Calculated properties

| formula | space group | functional | Sc-site bond length averaged over the 6 nearest neighbours [angstrom] |
|---|---|---|---|
| monoclinic ScCuSnS$_3$ | #11 | PBEsol | 2.590 |
| monoclinic CaScLiS$_3$ | #12 | r²SCAN | 2.590 |